Computed values

crystal; symmetry; system; experiment; functional; Debye temperature from elastic constants [K]
4H diamond (carbon); -; -; C (diamond, Fd-3m): Debye temperature = 1860 K; DFT-r2SCAN; 2278
tungsten mononitride; P63mc, No. 186; -; -; DFT-PBEsol; 339.8
zinc-blende ZnSe; F-43m, No. 216; -; Debye temperature = 273 K; SevenNet-0+D3(BJ) (machine-learned potential); 243.8
Hf2GeSn; R3m, No. 160; -; -; DFT-PBEsol; 233.5
AlGaAs2; P3m1, No. 156; -; -; DFT (LDA); 360.2
Al4Sb3Bi; P-4m2, No. 115; -; -; PBE+D4; 264.6
alpha-zirconium; -; -; Debye temperature = 290 K (calorimetric, limit T to 0 K); MEAM (force field); 284.9
CSi9; Imm2, No. 44; -; -; GFN1-xTB (tight binding); 589.6
GaAuAsCl; I212121, No. 24; -; -; DFT-PBE; 170.6
titanium; Fm-3m, No. 225; -; Ti (hcp, P63/mmc): Debye temperature = 420 K (determined near 4 K); AM05; 352.5
InAlLaN3; P3m1, No. 156; -; -; DFT-PBEsol; 357.0
NaLi6BiO6; R-3m; -; -; DFT-PBE; 386.0
Zr2CB; P4/mmm; on the lattice of Zr2CN; -; DFT-PBEsol; 675.6
L11 CoPt; R-3m; -; -; EAM (force field); 290.3
PbAg2AsI; P3m1, No. 156; -; -; DFT-PBE; 137.1
CuNaS; P4/nmm, No. 129; -; -; DFT-PBEsol; 350.3
Sc2Ba3O6; I4/mmm, No. 139; -; -; DFT-PBEsol; 386.0
Ge; P43212; -; Ge (diamond, Fd-3m): Debye temperature = 360 K (mean value); GFN1-xTB (tight binding); 310.6
MnZnTe2; C2/m, No. 12; -; -; MACE-MPA-0 (machine-learned potential); 220.9
NiTaSi; F-43m, No. 216; -; -; DFT-PBEsol; 381.2
AlCu2Ti; P4/mmm, No. 123; -; -; DFT-PBE; 396.8
Al3PAsSb; Imm2, No. 44; -; -; PET-OMat-S (machine-learned potential); 363.9
Cd2SeTe; P4/mmm, No. 123; P = 1.5 GPa; -; DFT-PBEsol; 226.1
Ga5PAs4; Cm; -; -; PET-OMat-S+D3(BJ) (machine-learned potential); 330.2